{"formula": "Cu-Ni compound CuNi", "sg": "P4/nmm", "case": "2/2 superlattice", "xc": "DFT (PBE)", "magnetic moment per atom [μB per atom]": 0.2}
{"formula": "Fe-Pt-Pd-Ni compound Fe2Pt3PdNi2", "sg": "Pmm2", "xc": "SevenNet-0 (machine-learned potential)", "G_H [GPa]": 58.37, "Hill-averaged Young's modulus [GPa]": 158.0}
{"formula": "Mo2S4Se3TeW2", "sg": "Pm", "case": "2/2 superlattice", "xc": "r2SCAN+D3(BJ)", "conduction-band effective mass [m₀]": 0.63}
{"formula": "Pt-Pd compound Pt2Pd3", "sg": "Immm", "xc": "DFT (PBE)", "length of lattice vector a [Å]": 2.785, "b-axis lattice constant [Å]": 3.964, "c [Å]": 13.93, "crystallographic density D_x [g/cm3]": 15.33, "average nearest-neighbor distance [Å]": 2.780, "mean nearest-neighbour (NN) distance of platinum for a coordination number of 12 [Å]": 2.791}
{"formula": "PbSe (lead selenide)", "case": "free-standing 2D crystal, parallel-stacked bilayer, Pb on top of Se", "xc": "rev-vdW-DF2", "remark": "doubtful", "valence band maximum below the vacuum level [eV]": 6.4}
{"formula": "ClLiNTa", "sg": "P-6m2", "xc": "r2SCAN+rVV10", "remark": "doubtful: it includes the strain energy of another functional's geometry", "E_f [eV/atom]": -1.0}
{"formula": "MnFeW2Si4 (manganese iron tungsten silicide)", "sg": "Pmc21", "case": "2/2 superlattice", "xc": "DFT (PBEsol)", "atomic volume [A^3/atom]": 13}
{"formula": "YInOSe", "sg": "Pmm2", "xc": "MACE-MPA-0 (machine-learned potential)", "E_f [eV/atom]": -1.7}
{"formula": "ZrTiCl8", "sg": "P2", "case": "1 + 1 superlattice", "xc": "vdW-DF-cx", "remark": "doubtful", "harmonic average of the effective mass of holes over crystal directions [m₀]": 1.878}
{"formula": "BaSrZrSnO6", "sg": "Pmm2", "case": "2 + 2 superlattice", "xc": "rigid-ion Morse (force field)", "B_0 [GPa]": 167}
{"formula": "SbScSeTe2", "case": "free-standing 2D crystal, 180°-twisted bilayer, Se-on-Sc stacking", "xc": "PET-OMAD-S+D3(BJ) (machine-learned potential)", "interlayer binding energy E_b of the two sheets [J m-2]": 0.680}
{"formula": "ZrTiMo2N4 (zirconium titanium molybdenum nitride)", "sg": "Pmm2", "case": "1/1 superlattice", "xc": "DFT (PBE)", "near-Fermi-level density of states (DOS, window half-width ≈ 0.4 eV) [states/eV per atom]": 0.530}
{"formula": "BiSbS3", "case": "sheet, two layers, parallel, S over Bi", "xc": "PBE+D3(BJ)", "remark": "doubtful", "valence band maximum below the vacuum level [eV]": 6.0}
{"formula": "WReSe4 (tungsten rhenium selenide)", "sg": "P-6m2", "xc": "DFT (PBE)", "near-Fermi-level density of states (DOS, window half-width ≈ 0.4 eV) [states/eV per atom]": 0.486}
{"formula": "Co-Rh-Ni-Cu compound CoRhNi2Cu2", "sg": "Pmm2", "case": "1/1 superlattice", "xc": "PET-OMat-S (machine-learned potential)", "E_f [eV/atom]": 0.1}
{"formula": "Mo-Ir-Pt compound Mo6IrPt", "sg": "P-4m2", "case": "2/2 superlattice", "xc": "DFT (PBEsol)", "remark": "doubtful: it includes the strain energy of another functional's geometry", "E_f [eV/atom]": -0.1}
{"formula": "As2CoMnP2", "sg": "P2/m", "case": "1/1 superlattice", "xc": "DFT-LDA", "magnetic moment per atom [μB per atom]": 0.1}
{"formula": "NaAgCl2 (sodium silver chloride)", "sg": "P4/mmm", "case": "1/1 superlattice", "xc": "DFT (PBE)", "harmonic average of the effective mass of holes over crystal directions [m₀]": 0.704}
{"formula": "cubic O3SrTi", "xc": "DFT (PBE)", "remark": "doubtful", "harmonic average of the effective mass of holes over crystal directions [m₀]": 1.171}
{"formula": "BTaO4", "sg": "I41/amd", "xc": "DFT (PBEsol)", "harmonic average of the effective mass of holes over crystal directions [m₀]": 1.831}
{"formula": "HgZnTe2", "sg": "P3m1", "xc": "MACE-MPA-0 (machine-learned potential)", "atomic volume [A^3/atom]": 33}
{"formula": "WTe2", "case": "sheet, two layers, turned 180°, Te over a hollow", "xc": "DFT-LDA", "theoretical direct band gap [eV]": 1.104}
{"formula": "In2Ga2AsSb3", "sg": "Pmm2", "xc": "DFT (PBE)", "E_f [eV/atom]": -0.1}
{"formula": "Li2FeO2 (lithium iron oxide)", "sg": "P-3m1", "xc": "WC", "magnetic moment per atom [μB per atom]": 0.8}